PbZrO3 in R3c by r2SCAN meta-GGA (remark: without LO-TO splitting) => highest Γ-point phonon frequency 786 cm^-1
P2TeO7 in P21/c by HSE06 hybrid DFT => calculated minimum direct band gap 5.91 eV